First-principles data

| crystal | space group | theory | hole eff. mass (directional harmonic avg.) [m₀] |
|---|---|---|---|
| MgZn2SSe2 | I-4m2 | r²SCAN | 0.412 |